Within r2SCAN, Ca3TeO6 (R-3) is found to have a density of 4.06 g/cm³, an energy above competing phases of -75 meV/atom and a cohesive energy of 5.18 eV/atom. Ca2Co3Fe2O10 (P1) was studied in r2SCAN, where its density equals 4.61 g/cm³, its energy above competing phases equals 40 meV/atom and its cohesive energy equals 5.17 eV/atom. La9Mn2I8 (P-3m1) was studied in r2SCAN, where its density equals 6.35 g/cm³, its energy above competing phases equals 7 meV/atom, its cohesive energy equals 3.79 eV/atom and its states at Fermi level equals 0.28 per eV per atom. MnC2O4 (P21/c) was studied in r²SCAN+U+rVV10, where its density equals 3.19 g/cm³ and its energy above competing phases equals 94 meV/atom. CsCl-type TiZn was studied in r2SCAN, where its density equals 6.18 g/cm³, its energy above competing phases equals 33 meV/atom, its cohesive energy equals 3.31 eV/atom and its states at Fermi level equals 0.23 per eV per atom. Within r2SCAN, NaAgPb2F11 (P-1) is found to have a density of 5.40 g/cm³, an energy above competing phases of -20 meV/atom and a cohesive energy of 3.36 eV/atom. MnFe3Si2 (P-3m1) was studied in PBE, where its density equals 7.16 g/cm³, its energy above competing phases equals -14 meV/atom, its cohesive energy equals 5.03 eV/atom and its states at Fermi level equals 0.52 per eV per atom. Within r2SCAN, YNi3Be (Pm-3m) is found to have a density of 6.79 g/cm³, an energy above competing phases of 219 meV/atom, a cohesive energy of 4.56 eV/atom and a states at Fermi level of 0.86 per eV per atom.